First-principles data

ωB97X-D3(BJ) predicts that gaseous CHCl2Br (name: bromodichloromethane) has a chlorine–carbon–hydrogen angle of 108 °.